compound; symmetry; system; functional; result
BiSbTe3; P2/m; +2% uniaxial strain along [010]; PBE+D3(BJ); "longest distance from Te to its first shell of neighbours 3.220 Å; mean transverse strain -0.662 %"
ordered YBiSe1.5Te1.5; Cm; -4.5% biaxial strain in the (100) plane; r2SCAN+D3(BJ); "longest distance from Te to its first shell of neighbours 3.231 Å; strain normal to the (100) plane 3.265 %"
ordered W0.25Mo0.75Te2; Pmm2; +1% uniaxial strain along [100]; rev-vdW-DF2; "longest distance from Te to its first shell of neighbours 2.741 Å; mean transverse strain -0.215 %"
Cd6Se5Te; Cm; +0.8% biaxial strain in the (100) plane; DFT (LDA); "longest distance from Te to its first shell of neighbours 2.774 Å; strain normal to the (100) plane -0.910 %"
ordered PbSe0.6Te0.4; C2/m; -2.4% biaxial strain in the (0001) plane; DFT-r2SCAN; "longest distance from Te to its first shell of neighbours 3.221 Å; strain normal to the (0001) plane 2.491 %"
Te2SO9; Cmmm; -; DFT-PBE; longest distance from Te to its first shell of neighbours 1.998 Å
MgCdZn2Te4; Cm; +0.75% biaxial strain in the (001) plane; DFT-PBE; "longest distance from Te to its first shell of neighbours 2.865 Å; strain normal to the (001) plane -0.729 %"
PtSnTe4; P2/m; -1.2% uniaxial strain along [010]; DFT-PBEsol; "longest distance from Te to its first shell of neighbours 2.980 Å; mean transverse strain 0.452 %"